[r2SCAN+D3(BJ)] Pt5SSe9 [#156], Va_{Se}^0 (site 1 of 9), 45-atom cell: average displacement of first-nearest-neighbor atoms away from the defect site = -0.009 Å, largest atomic shift in the host crystal = 0.141 Å
[DFT (r2SCAN)] Hf5ZrC3N3 [#156], Va_{Hf}^0 (site 1 of 5), 36-atom cell: average displacement of first-nearest-neighbor atoms away from the defect site = 0.136 Å, largest atomic shift in the host crystal = 0.148 Å
[r2SCAN+D3(BJ)] Zr3Te2 [#139], Va_{Te}^0, 25-atom cell: average displacement of first-nearest-neighbor atoms away from the defect site = -0.047 Å, largest atomic shift in the host crystal = 0.076 Å
[hybrid DFT (HSE06)] SrGeN2 [P21/c], neutral N vacancy (3-fold site), 32-atom cell: average displacement of first-nearest-neighbor atoms away from the defect site = -0.041 Å, largest atomic shift in the host crystal = 0.304 Å
[DFT (r2SCAN)] Sn3SiGe4 [#38], Va_{Ge}^0 (site 3 of 3), 32-atom cell: average displacement of first-nearest-neighbor atoms away from the defect site = -0.661 Å, largest atomic shift in the host crystal = 2.539 Å
[DFT (r2SCAN)] InGa4AlSb6 [P2], neutral Ga vacancy (site 1 of 2), 24-atom cell: average displacement of first-nearest-neighbor atoms away from the defect site = -0.167 Å, largest atomic shift in the host crystal = 0.226 Å
[DFT (r2SCAN)] Zr3Pd4Sb4 [#1], Va_{Pd}^0 (site 3 of 4), 33-atom cell: average displacement of first-nearest-neighbor atoms away from the defect site = -0.043 Å, largest atomic shift in the host crystal = 0.192 Å
[DFT (r2SCAN)] TiMo5Al2 [P-4m2], neutral Ti-on-Al antisite, 32-atom cell: average displacement of first-nearest-neighbor atoms away from the defect site = 0.011 Å, largest atomic shift in the host crystal = 0.029 Å
[DFT (r2SCAN)] Mg3Y3CuGe2 [#189], Cu_{Y}^0, 27-atom cell: average displacement of first-nearest-neighbor atoms away from the defect site = -0.036 Å, largest atomic shift in the host crystal = 0.187 Å
[DFT (r2SCAN)] HgGaAlS3Se [P1], neutral Se-on-Hg antisite, 35-atom cell: average displacement of first-nearest-neighbor atoms away from the defect site = 0.049 Å, largest atomic shift in the host crystal = 0.176 Å
[DFT (r2SCAN)] Ra2MgF6 [#139], Va_{F}^0 (2-fold site), 45-atom cell: average displacement of first-nearest-neighbor atoms away from the defect site = 0.081 Å, largest atomic shift in the host crystal = 0.081 Å
[DFT (r2SCAN)] CuInGa4O8 [F-43m], neutral Cu-on-Ga antisite, 28-atom cell: average displacement of first-nearest-neighbor atoms away from the defect site = 0.092 Å, largest atomic shift in the host crystal = 0.203 Å
[DFT (r2SCAN)] YNb2Al4 [#139], Y_{Al}^0, 28-atom cell: average displacement of first-nearest-neighbor atoms away from the defect site = 0.091 Å, largest atomic shift in the host crystal = 0.260 Å
[DFT (r2SCAN)] Mg6IrPd2 [P-3m1], neutral Mg vacancy (next to 1 Ir, 3 Mg and 3 Pd), 36-atom cell: average displacement of first-nearest-neighbor atoms away from the defect site = -0.468 Å, largest atomic shift in the host crystal = 1.063 Å
[DFT (r2SCAN)] CsRbPdS2 [#44], Va_{Pd}^0, 35-atom cell: average displacement of first-nearest-neighbor atoms away from the defect site = 0.052 Å, largest atomic shift in the host crystal = 0.260 Å
[DFT (r2SCAN)] Ge3Si6C [#44], C_{Ge}^0 (site 2 of 3), 50-atom cell: average displacement of first-nearest-neighbor atoms away from the defect site = -0.371 Å, largest atomic shift in the host crystal = 0.373 Å
[DFT (r2SCAN)] Pb8S5Se3 [#6], Pb_{S}^0 (site 1 of 5), 32-atom cell: average displacement of first-nearest-neighbor atoms away from the defect site = 0.123 Å, largest atomic shift in the host crystal = 0.234 Å
[DFT (r2SCAN)] W11Mo5 [#6], Va_{Mo}^0 (site 3 of 4), 32-atom cell: average displacement of first-nearest-neighbor atoms away from the defect site = -0.018 Å, largest atomic shift in the host crystal = 0.030 Å
[DFT (r2SCAN)] Ba2GaTe4 [#11], Va_{Te}^0 (site 3 of 3), 28-atom cell: average displacement of first-nearest-neighbor atoms away from the defect site = 0.330 Å, largest atomic shift in the host crystal = 0.605 Å
[DFT (r2SCAN)] Hf6RhSn2 [#189], Hf_{Sn}^0, 27-atom cell: average displacement of first-nearest-neighbor atoms away from the defect site = 0.035 Å, largest atomic shift in the host crystal = 0.133 Å
[r2SCAN+D3(BJ)] BiSb5Te9 [#156], Va_{Te}^0 (site 9 of 9), 45-atom cell: average displacement of first-nearest-neighbor atoms away from the defect site = -0.160 Å, largest atomic shift in the host crystal = 0.445 Å
[DFT (PBEsol)] Co3Pd2CuSe8 [R3m], neutral Co-on-Se antisite (next to 2 Co, 1 Cu and 1 Pd), 28-atom cell: average displacement of first-nearest-neighbor atoms away from the defect site = -0.002 Å, largest atomic shift in the host crystal = 0.059 Å
[DFT (r2SCAN)] Ir3Si7 [#229], Va_{Si}^0 (next to 4 Ir), 40-atom cell: average displacement of first-nearest-neighbor atoms away from the defect site = 0.075 Å, largest atomic shift in the host crystal = 0.151 Å
[DFT (r2SCAN)] CrGa3 [#136], Ga_{Cr}^0, 32-atom cell: average displacement of first-nearest-neighbor atoms away from the defect site = 0.105 Å, largest atomic shift in the host crystal = 0.273 Å
[DFT (r2SCAN)] Pd2AuTe6 [#162], Va_{Te}^0, 27-atom cell: average displacement of first-nearest-neighbor atoms away from the defect site = 0.031 Å, largest atomic shift in the host crystal = 0.858 Å